Formula & Symmetry & Method & Result \\
\hline
KCmSiS$_4$ & P2$_1$, #4 & r²SCAN+rVV10 shifted to the HSE06 gap & photon energy hν at the 1 per micron onset of direct absorption 3.88 eV; computed absorption onset relative to the band gap 0.08 eV; photon energy hν at the 10 per micron onset of direct absorption 4.16 eV; direct absorption coefficient at 589 nm 0.00 per μm; theoretical maximum power conversion efficiency of a 0.5 μm thick solar cell from direct absorption 0.1 % \\
TaNb$_4$Mo$_3$ & P4/mmm, #123 & r²SCAN & DOS at E$_F$ with SOC 0.78 per eV per atom \\
Li$_2$Tl$_3$MoF$_9$ & P-3m1, #164 & r²SCAN+U & heat of formation -2.5 eV/atom \\
K2Pu2F7 & Cmmm & r²SCAN & m(Pu) 4.78 Bohr magnetons \\
SrMgCu & C2/m, #12 & r²SCAN & ε$_2$ at 3 eV excluding the intraband (Drude) term 5.0; ε$_2$ at 5 eV excluding the intraband (Drude) term 2.3 \\
BaIn & I4/mmm, #139 & r²SCAN & reflectivity (450 nm) 44 %; reflectivity (550 nm) 45 %; reflectivity (633 nm) 55 %; reflectivity (650 nm) 56 % \\
Ba$_2$SrTi$_2$O$_7$ & I4/mmm, #139 & r²SCAN & energy above the convex hull 10 meV/atom; cohesive energy 6.27 eV/atom; crystal density 5.69 g/cm^3 \\
La2RuIn & Amm2 & r²SCAN & heat of formation -0.4 eV/atom \\
Ce$_3$NiSi$_3$ & Imm2, #44 & r²SCAN & Bader partial charge averaged over Ce sites 1.30 e; Bader partial charge averaged over Ni sites -0.86 e; Bader partial charge averaged over Si sites -1.01 e \\
YMgPdGa & F-43m, #216 & r²SCAN & incompressibility 82 GPa \\
La$_2$Ga$_2$BrCl & P3m1, #156 & r²SCAN+rVV10 & computed electronic band gap 0.0 eV \\
Sr$_3$Si$_2$P$_4$ & C2/c, #15 & r²SCAN+rVV10 & conduction-band effective mass 0.41 m_0 \\